DFT results

## trigonal GeSi3C3Sn (space group P3m1, No. 156), at 2 GPa
WC results
computed E_gap: 0.00 eV